Computed values

MACE-MPA-0 (machine-learned potential) gives tetragonal BaLa₂YRu [P4/mmm, #123] an elastic tensor component C44 of 15.20 GPa, a Hill-averaged Poisson ratio of 0.322, a polycrystalline longitudinal sound velocity of 3.451 km/s, a polycrystalline transverse sound velocity of 1.767 km/s and a θ_D from elastic constants of 178.2 K.